DFT results

Mo3W2 [I4/mmm]; r2SCAN meta-GGA; formation energy 0.00 eV per atom